Computed values

LiFeO₃ (Pnna), (100) surface plane, 7.1 Å film | r2SCAN (remark: not the ground state) | surface energy per unit area 1.18 J/m^2
Ba₂Pb₂Hf₃ZrO₁₂ (P4̄m2) | HSE06 | ρ 8.707 g cm⁻³ | mean nearest-neighbor separation 2.249 Å | cell length a 5.880 Å | lattice parameter c 8.316 Å | average distance d_avg from Hf to the 6 nearest atoms 2.077 Å | average distance d_avg from Zr to the 6 nearest atoms 2.084 Å
La2Pt3Zn4In (P-4m2), neutral Pt-on-Zn antisite (site 2 of 3), 30-atom cell | N12 | DOS near EF (about ±0.4 eV) 0.558 states/eV per atom
beta-Mn-type Mo₃Al₂C, substitutional Cu on the Mo site, 1 in 12 | MS0 | DOS near EF (about ±0.4 eV) 0.531 states/eV per atom
Cs₂YbCl₄ (I4/mmm) | HSE06 | cell length a 5.463 Å | lattice parameter c 17.42 Å | ρ 3.708 g cm⁻³ | mean nearest-neighbor separation 2.945 Å | minimum nearest-neighbour distance 2.732 Å
Li₄YLu₃Pt₄Ge₄ (P4̄3m) | PET-OMAD-S (machine-learned potential) | GH 29.25 GPa | polycrystalline Young's modulus (Hill) 80.59 GPa | maximum zone-centre vibrational frequency of the computational cell 343.2 cm⁻¹ | mixing enthalpy with respect to F4̄3m LiLuPtGe and F4̄3m LiYPtGe 0.21 meV/atom | VRH Poisson's ratio 0.378 | aggregate compressional wave velocity VP 3.716 km s⁻¹
CrSb₃Se₆S₂ (C2/m) | r2SCAN+rVV10 | ρ 5.358 g cm⁻³ | mean nearest-neighbor separation 2.569 Å | cell length a 12.91 Å | b-axis lattice constant 7.503 Å | lattice parameter c 7.468 Å | lattice parameter β (conventional cell) 125.1 deg
HfZr₁₂Zn₃ (P4/mmm) | r2SCAN | DOS near EF (about ±0.4 eV) 0.975 states/eV per atom
Li₂Ta₅NbO₁₆ (Pc) | HSE06 | theoretical energy gap 5.20 eV
In₂S₂Se (C2/c), (001) surface plane, 8.9 Å film | HSE06 | surface energy per unit area -0.03 J/m^2
Rb₂NbCl₄Br₂ (I4/mmm) | r2SCAN | enthalpy of formation -1.80 eV atom⁻¹
NaLiCa₂Tl₂Sn₂ (P4̄m2) | HSE06 | mixing enthalpy with respect to F4̄3m NaCaTlSn and F4̄3m LiCaTlSn 0.654 meV/atom
InAl2As2Sb (P3m1), S substituting for As (site 3 of 4), 1 in 12 | BEEF-vdW (remark: doubtful: it includes the strain energy of another functional's geometry) | energy of substitution 0.22 eV
CaRu₂BGe₂ (P4/mmm), neutral B-site vacancy, 24-atom cell | HSE06 | DOS near EF (about ±0.4 eV) 0.181 states/eV per atom
Zr₂TaSe₅Te (P1), neutral Se-site vacancy (site 4 of 5), 36-atom cell | r2SCAN+rVV10 | DOS near EF (about ±0.4 eV) 0.372 states/eV per atom
Sc₃Zn₄Sn₂ (P6̄2m) | r2SCAN | DOS near EF (about ±0.4 eV) 0.428 states/eV per atom | GH 49.81 GPa | polycrystalline Young's modulus (Hill) 124.9 GPa | stiffness matrix element C11 132.9 GPa | stiffness matrix element C12 52.85 GPa | stiffness matrix element C13 62.79 GPa
CdZn5Se3Te3 (Cm), Au substituting for Zn (site 3 of 5), 1 in 15 | OFR2 | theoretical widest DOS gap near the Fermi level EF 0.969 eV | theoretical E_gap (HOMO-LUMO) 0.000 eV
Ti₂PdIn (P4/mmm) | r2SCAN+rVV10 | DOS near EF (about ±0.4 eV) 1.093 states/eV per atom
Ruddlesden-Popper Ba₂ZrO₄ (I4/mmm), substitutional Na on the Ba site, 1 in 10 | HSE06 (remark: doubtful: it includes the strain energy of another functional's geometry) | energy of substitution 5.26 eV
Mg₄YPt₂ (P4₂/mnm), (001) surface plane, 11.1 Å film | PBEsol | surface energy per unit area 1.16 J/m^2
Sr₂Al₃Sn (R3̄m), substitutional Na on the Sr site, 1 in 8 | SG4 | energy of substitution 1.09 eV
Li₂SrSnSe₄ (I4̄2m), (100) surface plane, 10.5 Å film | r2SCAN+SOC | electron affinity χ 4.09 eV
Hf₃Zr₄VN₈ (R3̄m), neutral vanadium on the Zr site (site 2 of 2), 32-atom cell | r2SCAN | average outward displacement of the defect's nearest neighbors -0.023 Å | maximum atomic displacement in the host lattice 0.078 Å
MgBe₇C₄ (P4̄3m) | SG4 (remark: doubtful) | low-frequency dielectric constant 16.7
NbWS₃Se (Pm), atomically thin sheet, 2 layers | rVV10 | DOS near EF (about ±0.2 eV) 0.477 states/eV per atom
Fr3Cu2AgSb2 (C2/m) | HSE06 (remark: doubtful: the cell and its end members may not have kept one structure) | mixing enthalpy with respect to R3̄m Fr₃Ag₃Sb₂ and R3̄m Fr₃Cu₃Sb₂ -0.193 meV/atom
Ta₃Al₂ (P4/mbm) | PBEsol | average volume per atom 16.6 A^3/atom
orthorhombic CuGeO3 (Pmma), P substituting for O (3-fold site), 1 in 24 | PBEsol+DMFT (remark: not the ground state) | maximum PM-phase persistent d-shell moment 0.885 Bohr magnetons | highest instantaneous on-site magnetic moment of the d electrons 0.954 Bohr magnetons
ordered Ge₁.₅Si₂.₅C₃ (P1), substitutional S on the C site (site 6 of 6), 1 in 12 | PBEsol | DOS near EF (about ±0.4 eV) 0.176 states/eV per atom
Hf₄AlGe₇ (C2), neutral Hf on the Al site, 48-atom cell, from the pure elements | PBEsol | formation energy E_f 1.38 eV
NaTl₂AlF₆ (Fm3̄m), substitutional Hg on the Tl site, 1 in 8 | HSE06 | energy of substitution 2.42 eV
ordered PbS₀.₈₇₅Se₀.₁₂₅ (Cmmm), substitutional P on the S site (site 2 of 3), 1 in 14 | HSE06 | theoretical widest DOS gap near the Fermi level EF 0.568 eV | theoretical E_gap (HOMO-LUMO) 0.000 eV